Computed values

Calculations on Ir4Ni [R-3m, rhombohedral] ((0001) plane strained biaxially by -2%) with DFT-PBEsol (remark: without LO-TO splitting) yield a highest Γ-point phonon frequency of 266 cm^-1.
With PBEsol+SOC, we obtain for CaScZn4 [Pmmm, orthorhombic] a calculated electronic band gap of 0.0 eV.
With DFT-PBEsol, we obtain for In2GaPBi2 [P3m1, trigonal] (remark: doubtful; metallic, and in good metals electrons carry most of the heat; the lattice part leaves out scattering by electrons, so may be too high) a c-axis lattice thermal conductivity at room temperature of 1.642 W/m-K.
With PET-OMat-S (machine-learned potential), we obtain for Na2LiNbS4 [P-42m, tetragonal] a V/N of 36 Å3/atom.
Calculations on Ir7Ru [P-6m2, hexagonal] with OFR2 yield a V/N of 14 Å3/atom.
Calculations on Tl2BiOF5 [I4mm] with SevenNet-0 (machine-learned potential) yield an enthalpy of formation of -1.7 eV/atom.
Calculations on Sc2AsSe [R-3m, rhombohedral] (cell parameters taken from Sc2AsS) with DFT (LDA) yield an electronic density of states near the Fermi level (within about 0.2 eV) of 0.368 states/eV per atom and a ⟨v_F⟩ of 6.426 10⁵ m/s.
Calculations on CuZnScSe3 [Cm] with DFT-PBEsol (remark: without LO-TO splitting) yield a highest Γ-point phonon frequency of 290 cm^-1.
Calculations on Y2Ir2In [Immm, orthorhombic] ((100) plane strained biaxially by +1.5%) with PET-OMAD-S (machine-learned potential) yield an E(ε) − E(0) of 3.962 meV/atom and a mean in-plane normal stress in the tension-positive convention of 2.015 GPa.
Calculations on HfTi3S3Se5 [Pm, monoclinic] with r²SCAN+D3(BJ) yield an enthalpy of formation of -1.5 eV/atom.
With DFT-PBEsol, we obtain for Pb2GaNbO6 [P4/mmm, tetragonal] a Debye temperature (elastic) of 460.1 K.
Calculations on NbSbS [Immm, orthorhombic] with BEEF-vdW yield an enthalpy of formation of -0.4 eV/atom.